Formula	Symmetry	Theory	Remark	Heat of formation [eV/atom]	experiment
SiTi	I-4m2	WC	-	-0.34	SiTi (Pnma): formation enthalpy = -159 kJ/mol
GaAuGeTe4	Aem2	PBE	-	-0.12	-
NbCr3Li2O8	R-3m	PBE	not the ground state	-2.22	-
Ru2ScLiO6	I-42m	SevenNet-l3i5 (machine-learned potential)	-	-1.53	-
Sn2Au3Ag3	P-6m2	r2SCAN+rVV10	doubtful: it includes the strain energy of another functional's geometry	-0.02	-
CuAlSb4O12	P2/m	PBE	-	-1.33	-
ordered ZrSi0.5Ge0.5	Pmmm	WC	doubtful: it includes the strain energy of another functional's geometry	-0.64	-
GaFe2As	P2_1	MACE-MPA-0 (machine-learned potential)	-	-0.08	-
AgS3	Im-3m	PET-OMat-S (machine-learned potential)	-	0.33	-
ordered Ge0.5Sn0.5AlO3	R3	BLYP	doubtful: it includes the strain energy of another functional's geometry	-2.09	-
Ga2AlInAsBi3	Cm	MACE-MPA-0 (machine-learned potential)	-	-0.03	-
BiLiS3	R-3c	PBEsol	-	-0.18	-
Dy6NiSi2Se14	P3	PBE	-	-1.62	-
MnCo3Pt2Pd2	Pmmm	LDA	doubtful: it includes the strain energy of another functional's geometry	0.02	-
TiNbO4	Cmmm	LAK	doubtful: it includes the strain energy of another functional's geometry	-3.04	-
ordered Sc0.6In0.2Al0.2N	Imm2	PET-OMat-S (machine-learned potential)	-	-1.29	-